Simulation summary

r2SCAN+U gives monoclinic F6KLi2Mo [C2, #5] a theoretical least direct gap of 4.59 eV. r2SCAN predicts that hexagonal AsC2Cr4Ga [P-6m2, #187] has a bulk modulus of 148 GPa. r2SCAN predicts that Y3MgAg4 [P4/mmm] has a resistivity times mean free path along worst axis of 13.1 ×10⁻¹⁶ Ω m². r2SCAN gives cubic AlCs2H6Rb [Fm-3m, #225] a formation energy of -0.3 eV per atom. r2SCAN gives orthorhombic Fe2GeSc6 [Immm, #71] a states at the Fermi level of 0.72 per eV per atom. r2SCAN+U predicts that monoclinic Ba2Mn3O18Se6 [P2_1/c, #14] has an elastic constant (C44) of 26.3 GPa, an elastic constant (C55) of 22.5 GPa, an elastic constant (C66) of 38.2 GPa, an elastic constant (C15) of 1.4 GPa, an elastic constant (C25) of 1.1 GPa and an elastic constant (C35) of 1.2 GPa. r2SCAN predicts that Li2HgPdF8 [Cmmm] has a nearest neighbours (Pd–F) of 1.91 Å, a nearest neighbours (Li–F) of 1.98 Å and a nearest neighbours (Hg–F) of 2.07 Å. r2SCAN+rVV10 predicts that rhombohedral IrSr [R-3m, #166] has a density of 7.07 g/cm³.